DFT results

| Compound | Space group | Case | Theory | Remark | Result |
|---|---|---|---|---|---|
| Zn<sub>4</sub>HgTeSe<sub>4</sub> | Imm2 | - | r2SCAN+rVV10 | - | ionisation energy of a hydrogen-like donor 9.3 meV; a<sub>B</sub>* of a hydrogen-like donor 64.6 Å; static permittivity ε<sub>s</sub> in the screened Coulomb potential of a point charge 12.0 |
| MgSnO<sub>4</sub>H<sub>2</sub> | C2/m | - | r2SCAN+rVV10 | - | ρ 4.37 g/cm³; E<sub>hull</sub> (compound itself excluded from the hull) 34 meV per atom; cohesive energy per atom 4.58 eV/atom |
| Al<sub>5</sub>Ga<sub>4</sub>In<sub>3</sub>As<sub>12</sub> | I-4 | - | r²SCAN | - | theoretical band-gap energy 1.31 eV |
| AgCu2TaSe4 | P-42m | - | DD-r2SCANH with spin-orbit coupling | - | theoretical band-gap energy 2.68 eV |
| La<sub>3</sub>NTe<sub>3</sub> | Cmce | - | r2SCAN+rVV10 | - | E<sub>hull</sub> (compound itself excluded from the hull) 2 meV per atom |
| TiVMo | P3m1 | (11-20) surface | r²SCAN | - | WF 4.22 eV |
| RbCeSnSe4 | P4/nbm | - | r²SCAN | the magnetic order is undecided | largest atom-resolved magnetic moment 1.02 μ_B; magnetic polarization J 0.05 T; ferromagnetic stabilization energy relative to the lowest competing magnetic order 0.0 meV per magnetic atom |
| Dy<sub>2</sub>CF<sub>2</sub> | P-3m1 | face: (0 0 1) | r2SCAN+rVV10 | - | relative area of the {0001} form in the equilibrium morphology 46 % |
| Ni<sub>3</sub>Bi<sub>7</sub>LiSeO<sub>24</sub> | P2 | - | r2SCAN+U | the magnetic order is undecided | net magnetic moment μ 0.00 μB/atom |
| ZrBiTe<sub>2</sub> | P2<sub>1</sub>/m | - | a learned potential, on slabs that it relaxed and DFT didn't | - | area-weighted surface energy of the Wulff shape (MLIP-relaxed slabs, no DFT relaxation) 0.34 J m-2; surface area share of the dominant form in the equilibrium morphology (slabs relaxed by ML potential, not DFT) 43 %; flatness of the equilibrium crystal shape from slabs relaxed with a machine-learning potential rather than DFT 1.76; elongation of the equilibrium crystal shape from slabs relaxed with a machine-learned potential rather than DFT 1.28; sphericity of the equilibrium crystal shape from slabs relaxed with a machine-learning potential rather than DFT 0.83 |
| In<sub>2</sub>ZnGeN<sub>4</sub> | Pc | - | r²SCAN | - | elastic shear modulus 74 GPa; modulus of elasticity 193 GPa |
| MgSiSb2 | I-42d | - | DD-RSH-CAM with spin-orbit coupling | - | theoretical band-gap energy 1.31 eV |
| AuBiCl<sub>4</sub> | P4<sub>1</sub>22 | - | HSE | - | theoretical band-gap energy 3.57 eV |
| GdBi3O6 | P-4 | - | r²SCAN | - | ρ 8.13 g/cm³; E<sub>hull</sub> (compound itself excluded from the hull) 85 meV per atom; cohesive energy per atom 4.63 eV/atom |
| Ti9C6Sb2 | C2/m | - | r²SCAN | the magnetic order is undecided | largest atom-resolved magnetic moment 0.06 μ_B; magnetic polarization J 0.03 T; modulus of the electron spin polarization P(E<sub>F</sub>) 16 %; ferromagnetic stabilization energy relative to the lowest competing magnetic order 0.6 meV per magnetic atom |
| Ba<sub>6</sub>Si<sub>2</sub>O | P2<sub>1</sub>/c | - | r²SCAN | - | largest atom-resolved magnetic moment 0.03 μ_B; magnetic polarization J 0.00 T |
| realgar (tetraarsenic tetrasulfide) | P2<sub>1</sub>/c | (10-2)-oriented surface | r2SCAN+rVV10 | - | surface energy 0.19 J m-2 |
| MoAlSb<sub>11</sub>As<sub>11</sub>Te<sub>36</sub> | P1 | - | r2SCAN+rVV10 | - | ρ 6.09 g/cm³; E<sub>hull</sub> (compound itself excluded from the hull) 37 meV per atom; cohesive energy per atom 2.80 eV/atom; density of states at the Fermi energy 0.00 per eV per atom |
| BePb<sub>2</sub>Si<sub>2</sub>O<sub>7</sub> | P4<sub>2</sub>/mnm | - | HSE | - | theoretical band-gap energy 4.70 eV |
| HfYN<sub>2</sub> | P4/mmm | - | r²SCAN | - | bulk modulus B 219 GPa |
| ZnRhNbMg | F-43m | - | HSE | - | theoretical E<sub>g</sub> (direct) 0.96 eV; theoretical band gap in the presence of spin-orbit coupling 0.95 eV |
| CaSr<sub>2</sub>Li<sub>2</sub>Na<sub>2</sub>Si<sub>2</sub>N<sub>6</sub> | P1 | - | r²SCAN | - | bulk modulus B 75 GPa |
| ScFrTe<sub>2</sub> | C2/c | (11-1)-oriented surface | r²SCAN | - | surface energy 0.27 J m-2 |
| Ir<sub>3</sub>PtPb<sub>4</sub>O<sub>14</sub> | R-3m | - | the RPA on formation and cohesion (on r2SCAN's orbitals) | - | formation energy E<sub>f</sub> at the RPA level -0.96 eV/atom; cohesive energy E<sub>coh</sub> from ACFDT-RPA 4.31 eV/atom |